DFT results

- LiMg6ScO8 (Fm-3m): r2SCAN+rVV10 net magnetic moment 0.0 μB/atom
- MgNb2Si2 (P4/mbm): DFT-r2SCAN net magnetic moment 0.0 μB/atom
- Rb2Pt (Fm-3m): DFT-r2SCAN net magnetic moment 0.0 μB/atom
- Pd2SeI2 (I41/amd): DFT-r2SCAN net magnetic moment 0.0 μB/atom
- Hf2Ti5N9 (C2/m): DFT-r2SCAN net magnetic moment 0.0 μB/atom
- Ba4PbZr2PoO12 (R3): r2SCANh net magnetic moment 0.0 μB/atom
- Li3CdGeP3 (Cc): DFT-r2SCAN net magnetic moment 0.0 μB/atom
- AgNiCoO4 (P21): DFT-r2SCAN net magnetic moment 0.0 μB/atom
- Li2V2SeS3 (Pmc21): r2SCAN+rVV10 net magnetic moment 0.0 μB/atom
- Sc5As4Se (Immm): DFT-r2SCAN net magnetic moment 0.0 μB/atom
- Li2CrTi9N12 (Cmmm): DFT-r2SCAN net magnetic moment 0.0 μB/atom
- Fe4NiRh (P3m1): DFT-r2SCAN net magnetic moment 2.3 μB/atom
- Mg3Ta3Pd4 (P4/mmm): DFT-PBEsol net magnetic moment 0.0 μB/atom
- Ga2Te5 (P21/c): r2SCAN+rVV10 net magnetic moment 0.0 μB/atom
- FeF3 (Fd-3m): r2SCAN+U net magnetic moment 0.0 μB/atom
- SnF3 (R-3): r2SCAN+rVV10 net magnetic moment 0.0 μB/atom
- AsP (R3m): optB86b-vdW net magnetic moment 0.0 μB/atom
- ScSbO4 (P21/c): DFT-r2SCAN net magnetic moment 0.0 μB/atom
- LiMgIn3P4 (I222): r2SCAN+rVV10 net magnetic moment 0.0 μB/atom
- Pd5SnSi (P4/mmm): DFT-r2SCAN net magnetic moment 0.0 μB/atom
- CrTiNbO6 (P312): r2SCANh net magnetic moment 0.0 μB/atom
- LiInTe2 (Pna21): r2SCAN+rVV10 net magnetic moment 0.0 μB/atom
- BeGaAsTe (Pmn21): r2SCAN+rVV10 net magnetic moment 0.0 μB/atom
- Hg3GeTe5 (C2221): r2SCAN+rVV10 net magnetic moment 0.0 μB/atom